La2InGe2 [P4/mbm] was studied in DFT (r2SCAN), where its average interband dielectric loss factor ε″ over the 800–2500 nm band equals 27.
Within DFT (r2SCAN), AuGeSe [Pca21, No. 29] is found to have an average interband dielectric loss factor ε″ over the 800–2500 nm band of 21.